Simulation summary

Calculations on NMe3 adsorbed on Ir(111), with a quarter layer of O in fcc hollows (2×2) (coverage 0.98 per nm², intact) with r²SCAN+rVV10 yield a shortest bond from adsorbate N to surface Ir of 2.29 Å, a maximum adsorption-induced C–N bond length change of 0.037 Å and a maximum adsorption-induced C–H bond length change of -0.010 Å.